Computed values

PBE+D3(BJ) gives SiO2 (P6222) (remark: doubtful: it includes the strain energy of another functional's geometry) an energy relative to the P1 structure of -42.89 meV/atom.